Calculated properties

HSE predicts that Li₂CaPH (Cmcm) has a computed energy gap of 1.92 eV.
HSE gives Mo₈Cr (I4/mmm) (+2% biaxial strain in the (001) plane) a computed energy gap of 0.00 eV.
LDA predicts that Au5In (P-62m) has a computed energy gap of 0.00 eV.
HSE gives TiCoNiAl (P4/nmm) a computed energy gap of 0.00 eV.